Simulation summary

Compound & Space group & System & Method & Result \\
\hline
Zn & - & (0001) thin film, ~7 Å thick, outermost Zn replaced by Ag & DFT (PBEsol) & vacuum work function 4.90 eV \\
AlInO3(10-10) surface & P63/mmc & 8.5 Å thick & hybrid DFT (HSE06) & IP 6.76 eV \\